Calculated properties

V2N (P-31m), F migration by the interstitial mechanism, at the highest saddle for diffusion in three dimensions, F next to 5 V and 3 N
functional: r2SCAN
nearest F–V separation: 1.92 Å
nearest F–N separation: 2.14 Å
separation of the fluorine atom from the closest ideal F-neighboring vanadium lattice site: 1.45 Å
site-to-site distance d for the F jump: 3.13 Å